DFT results

vacancy–substitutional complex V_Te–Cr_Mo in a freestanding 2H-MoTe2 sheet by r2SCAN+rVV10 (remark: a lower bound, as the guest's own compounds aren't counted; not checked against measurements) -> formation energy when neutral (Mo-rich, with Cr from bcc Cr) 2.35 eV, formation energy when neutral (Te-rich, with Cr from bcc Cr) 2.02 eV
molybdenum disilicide (I4/mmm), gold hopping between interstitial positions by optB86b-vdW on r2SCAN geometries (remark: not checked against measurements) -> migration barrier (within the (001) plane) 1.38 eV, upper bound on the migration barrier (in all three dimensions) 3.34 eV
GaN/Si3N4 heterostructure formed on the polar surfaces of GaN, N atom (bonded to 1 H at 1.02 Å and 2 Si at 1.74 to 1.75 Å; 2.1 Å from the defect's centre; 2.0 Å into the amorphous Si3N4 from the interface at the Ga face (0001) of GaN) at an N vacancy (charge +1; 3.7 Å into the amorphous Si3N4 from the interface at the Ga face (0001) of GaN) in a stack by PBEsol ΔSCF on HSE06 geometries (remark: atoms' shifts narrowly missed their lab check; one small model of the interface; includes a wider rearrangement of the stack; includes this model's interface dipole) -> core-level N 1s binding-energy shift (relative to the mean line inside the GaN without the defect) 0.71 eV, initial-state part of the N 1s shift (relative to the mean line inside the GaN without the defect) -0.16 eV, final-state (screening) part of the N 1s shift (relative to the mean line inside the GaN without the defect) 0.87 eV
a-ZrO2/a-Al2O3 stack, O atom (bonded to 3 Zr at 2.08 to 2.25 Å; 5.2 Å from the defect's centre; 4.4 Å into the amorphous ZrO2 from the interface) at an O vacancy (charge +2; 1.7 Å into the amorphous ZrO2 from the interface) in a stack by HSE (remark: one small model of the interface; includes a wider rearrangement of the stack) -> intrinsic-atomic-orbital (IAO) charge of O (ground state) -0.83 e
a free-standing (100) film of 8 cation layers cut from tetragonal (P42/nmc) HfO2, indexed on a 3.6 × 3.6 × 5.2 Å cell, at -3% biaxial strain, bare by r2SCAN+rVV10 (remark: not checked against measurements) -> in-plane stress along the cell's 5.00 Å edge (of the equally strained bulk crystal, positive if tensile) -13.10 GPa, in-plane stress perpendicular to the cell's 5.00 Å edge (of the equally strained bulk crystal, positive if tensile) -9.96 GPa, in-plane shear stress magnitude along the cell's 5.00 Å edge (of the equally strained bulk crystal) 0.05 GPa
thermally activated atomic layer deposition of CoSi on (100)-oriented, Co/Si-terminated CoSi via alternating pulses of Co(acac)3 (first) and SiH2I2 (second), doses: 10 Pa for 2 s then 100 Pa for 10 s, with 5 s purges, acac: acetylacetonate by a mean-field microkinetic model on RPBE//rev-vdW-DF2 (worse than guessing on published processes) (remark: this model missed its lab check; the model has no sink for the precursor's carbon, so any that stays limits growth; some by-products' volatility is assumed; no growth of CoSi; that may be false, as this functional puts deposition too far uphill) -> net Co growth per cycle (400 °C) 0.00 atoms/nm², net Si growth per cycle (400 °C) 0.00 atoms/nm²
substrate-free HfO2 film 6 cation layers thick, cut parallel to the (101) plane of the tetragonal P42/nmc crystal, indexed on a 3.6 × 3.6 × 5.2 Å cell, bare, doped with 1 Al for Hf and 1 F for O per 45 Å² cell, dopants in the second cation layer by r2SCAN on r2SCAN+rVV10 geometries (remark: the same calculation in r2SCAN+rVV10 missed its lab check; the doped film is only metastable; the doped film is only metastable with the dopants in the middle) -> segregation energy from the film's middle (negative if favorable) -0.366 eV per Al
reaction Ru(dmbd)(CO)3* → Ru(CH3C(CH)C(CH2)CH3)(CO)3* + H* on Ru/Si-terminated CsCl-type RuSi(110), dmbd: 2,3-dimethylbutadiene by rev-vdW-DF2 (remark: this method missed its lab check; the barrier may be too low, as DFT didn't follow the whole path) -> activation barrier from the adsorbed reactant 1.01 eV, energy of the transition state relative to the gas-phase reactant 0.21 eV
amorphous InGaZnO4 (cooled at 270 K/ps), O atom (bonded to 1 In, 1 Ga and 2 Zn; 2.31 Å from the defect) at an O vacancy (charge 0; the missing O was bonded to 1 In and 2 Ga; nearest metals Ga at 1.4 Å, Ga at 1.5 Å, In at 2.3 Å, In at 3.3 Å and In at 3.7 Å) by LAK on r2SCAN geometries (remark: such values missed their lab check; a learned potential made the glass; includes a lasting rearrangement of the glass) -> quadrupole coupling C_Q of ¹⁷O -0.95 MHz
amorphous InGaZnO_x (In/Ga/Zn molar ratio 3/1/2), O atom (neighbours Ga at 1.78 Å (which has 3 O), Zn at 2.00 Å (4 O), In at 2.11 Å (5 O); 2.96 Å from the defect) at an O vacancy (charge +1; the missing O was bonded to 1 In, 1 Ga and 2 Zn; nearest metals Ga at 1.9 Å, Zn at 2.0 Å, Zn at 2.4 Å, In at 2.6 Å and In at 3.4 Å) by r²SCAN (remark: not checked against measurements; a learned potential made the glass; this form is never the stable one in HSE06) -> isotropic ¹⁷O hyperfine coupling -52.1 MHz, principal ¹⁷O hyperfine value (smallest in size) -35.8 MHz, principal ¹⁷O hyperfine value (middle in size) -36.6 MHz, principal ¹⁷O hyperfine value (largest in size) -83.7 MHz
(111)-oriented SrTiO3/BaTiO3 perovskite superlattice, 2 and 2 cation planes in turn, stress-free, space group Cm, pseudocubic axes a ≤ b ≤ c by LDA (remark: not checked against measurements) -> lattice constant a 3.900 Å, lattice constant b 3.900 Å, lattice constant c 3.904 Å, volume per formula unit 59.39 Å³, mean bond angle at the anions that join octahedra 175.7 degrees, largest deviation of a cell angle from 90° 0.1 degrees
IrSi (Pnma), interstitial N, under 1 bar each of NH3 and H2, if no compound forms by r2SCAN+rVV10 on rescaled r2SCAN geometries (remark: not checked against measurements) -> log10 of the solubility in N atoms per host atom (100 °C) -31.1, log10 of the solubility in N atoms per host atom (400 °C) -16.9, log10 of the solubility in N atoms per host atom (800 °C) -10.1
amorphous InGaZnO_x (In/Ga/Zn molar ratio 4/1/1), O atom (bonded to 2 In and 1 Zn; 3.77 Å from the defect) at interstitial H (charge -1; as a hydroxyl; nearest metals In at 2.4 Å, In at 2.4 Å, In at 2.5 Å, In at 2.9 Å and Ga at 3.0 Å) by r²SCAN (remark: not checked against measurements; a learned potential made the glass; metals trap two of the electrons, and in HSE06 such forms are almost never as stable as charge +1; includes a lasting rearrangement of the glass; without the cell's charged background, about 0.2 eV higher per unit of positive charge; with the core hole its sign may differ) -> initial-state O 1s binding-energy shift (relative to its element's mean in the defect-free film) -0.61 eV, initial-state O 1s binding-energy shift (relative to the same atom without the defect) -0.01 eV
gaseous AuMe(C2H4), name: (ethylene)(methyl)gold by CCSD(T)//ωB97X-D3(BJ) (remark: not checked against measurements) -> vertical ionization energy 8.91 eV, adiabatic ionization energy 8.67 eV, adiabatic electron affinity 0.12 eV, anion vertical detachment energy 1.23 eV
interstitial hydrogen in amorphous indium gallium zinc oxide (In:Ga:Zn = 2:2:1), number of atoms: 168, sample index: 7, Fermi level: CBM, reference: ½H2 by HSE06 (relaxed in HSE06) (remark: a learned potential made the glass; not checked against measurements) -> formation energy at the most stable site (charge +1) -0.96 eV, formation energy at the most stable site (charge -1, counting only the hydride at -1) 0.70 eV
Y silicate Y-O bond cleavage by H3PO4 (Y(OH)2(H2O)-OSi(OH)3 cluster, water as solvent), 3 added explicit waters, c(etchant) = 1 mol/L, via initial addition of the new group to the metal by ωB97M-V/C-PCM//B3LYP-D4 (remark: this method missed its lab check; includes the metal's uptake of water; the metal may hold too few waters; forms with a further bridge, which can be much lower, were left out) -> Gibbs energy of the reactant complex relative to the separated reactants (25 °C) -101.6 kJ/mol, Gibbs energy of the first transition state relative to the separated reactants (Y-O forms, 25 °C) -98.9 kJ/mol, Gibbs energy of the first intermediate relative to the separated reactants (with the bond whole and a new group other than water on the metal, 25 °C) -146.7 kJ/mol, Gibbs energy of the second transition state relative to the separated reactants (2 H transfers, 25 °C) -140.1 kJ/mol, Gibbs energy of the second intermediate relative to the separated reactants (with the bond whole and a new group other than water on the metal, 25 °C) -146.3 kJ/mol, Gibbs energy of the product complex relative to the separated reactants (25 °C) -84.0 kJ/mol
Pt(111) with 5.6×10¹⁴ Cl/cm² on its terrace, etch step *PtCl + *Cl → PtCl2(g) (the Pt is an adatom, and takes Cl from the terrace), A = 1.07 nm² per surface cell by transition-state theory on rev-vdW-DF2//r2SCAN+rVV10 (remark: not checked against measurements; its electronic state is in doubt; the products lie above the transition state; the saddle may be that of another motion) -> log10 of the rate constant of crossing the barrier in s⁻¹ (25 °C) 11.2, log10 of the rate constant of crossing the barrier in s⁻¹ (250 °C) 11.8, log10 of the rate constant of crossing the barrier in s⁻¹ (600 °C) 12.1
gaseous SbO2⁺, triplet, cation of: antimony dioxide by ωB97X-D3(BJ) (remark: a ground state's spin is unsure) -> Hirshfeld charge on the Sb atom 1.11 e, Hirshfeld charge on each O atom -0.06 e, Hirshfeld spin population on the Sb atom 0.03, Hirshfeld spin population on each O atom 0.98
Σ13 CSL boundary in fcc Ir (symmetric tilt, (320) plane, [001] axis) by PBEsol + SOC + Landauer transport (remark: the same calculation in r2SCAN missed its lab check) -> specific resistance 0.393 fΩ m², mean electron reflection probability 43.4 %, Landauer conductance per area 1.103 ×10¹⁵ S/m²
rutile TiO2 with 2 Y for Ti and 1 O vacancy in 8 formula units, lowest arrangement found, (110) film clamped to the lattice of RuO2, space group Cm, the ideal rutile cell's axes a ≤ b, single domain at 0 K and fixed strain by r2SCAN+rVV10 with its own Born charges and ε∞ (remark: this method missed its lab check; the rutile cell is partly reconstructed; for one orientation of the dopants; the cell is polar, so this may be a frozen ferroelectric's response; undoped rutile TiO2 comes out much too soft) -> static permittivity along a 22.4, static permittivity along b 29.3, static permittivity along c 47.3
a free-standing (001) film of 6 cation layers cut from polar orthorhombic (Pca21) ZrO2, polar axis c, at -1.5% biaxial strain, with 1 × (OH⁻ added on the positive face and H⁺ added on the negative face) per 26 Å² cell by one-shot HSE06 on r2SCAN+rVV10 orbitals and geometries (remark: not checked against measurements; sensitive to the arrangement of H; the k-mesh can miss a band edge) -> ionisation energy (polarization's positive face) 6.96 eV, ionisation energy (polarization's negative face) 7.42 eV, electron affinity (polarization's positive face) 2.38 eV, electron affinity (polarization's negative face) 2.85 eV, calculated band gap (counting any surface states) 4.6 eV
gaseous AsCl2(OtBu), name: (tert-butoxy)dichloroarsine by binary-encounter-Bethe (BEB) theory on Hartree-Fock orbitals with an ωB97M-V threshold (remark: not checked against measurements) -> total electron-impact ionization cross section at 100 eV 20.1 Å², total electron-impact ionization cross section at 200 eV 16.0 Å², total electron-impact ionization cross section at 500 eV 9.34 Å², total electron-impact ionization cross section at 1000 eV 5.65 Å²
Sn_Al defect 2.2 Å beneath the Al/Rh-terminated (110) surface of RhAl by r2SCAN+rVV10 on rescaled rev-vdW-DF2 geometries (remark: the same calculation in rev-vdW-DF2 missed its lab check on pure metals) -> substitution energy (Sn taken from solid α-Sn, Al returned to solid Al) 1.96 eV, segregation energy (from the like site 4.3 Å deep, negative if this site is favored) -0.26 eV
otherwise clean Si(001)-(2×1) surface, reaction Al(CH3)2* → AlCH3* + CH3* (decomposition of an adsorbed fragment; the group's CH3 moves to a surface Si atom that is three or more bonds from its site, and its Al atom bonds to a surface Si atom that is two bonds from its site) at the two atoms of one dimer (Si-Al(CH3)2 and Si-CH3), lateral cell area of 2.36 nm² by r2SCAN+rVV10 (remark: the surface rearranged as it relaxed) -> zero-point correction to the activation barrier (from the start of the path) -0.01 eV